Calculated properties

GW (G₀W₀@r2SCAN) run on γ-InSe [R3m], Re substituting for In (site 2 of 2), 1 in 14 finished: calculated widest gap near the Fermi level = 0.819 eV, calculated gap between filled and empty levels = 0.819 eV [measured: undoped InSe (γ, R3m): band gap 1.25 eV (single crystal, 298 K, PL peak energy, exfoliated multilayer flake about 20 nm thick, photoluminescence)]
r2SCAN-L run on InGa₇ [I4/mmm, No. 139] finished: volume = 19.7 Å³ per atom
BEEF-vdW run on SrPt₂ZnGe, (100) thin film, about 9 Å thick (on the ordered crystal's own axes) finished: work function = 3.97 eV
r²SCAN run on Ag₂SnSe₃ [Fdd2, No. 43], point defect Mn_Ag (site 1 of 3), 1 in 8 (remark: doubtful: the moment doesn't fit the electron count, so bands are partly filled on this k-mesh) finished: net spin moment of the cell = 4.223 μB, largest spin moment on one atom = 4.221 μB